## Ti₃FeRh₂(110) surface (P4/mmm), film 8.2 angstroms in thickness
r²SCAN results
mean distance to the nearest neighbour: 2.520 Å
distance between the film's outermost nuclei: 6.593 Å
shortest distance between two atoms: 2.353 Å

## LaPdAuSn₂(010) surface (P2₁/m), film 4.6 angstroms in thickness
r²SCAN results
mean distance to the nearest neighbour: 2.780 Å
distance between the film's outermost nuclei: 2.941 Å
shortest distance between two atoms: 2.678 Å